Formula, Case, Method, Remark, Distance from Ag to its nearest atom [Å]
Ag_i in amorphous Zn2SiO4, "defect charge +2, energetically preferred site of each cell, arithmetic mean over cells", r2SCAN meta-GGA, this method missed its lab check; a learned potential made the glass, 2.12
isolated Ag atom dissolved in a-SiO2 (OH:Si = 1:6), "defect charge -1, energetically preferred site of each cell, arithmetic mean over cells", r2SCAN meta-GGA, this method missed its lab check; the glass is a bond-switching model, 1.62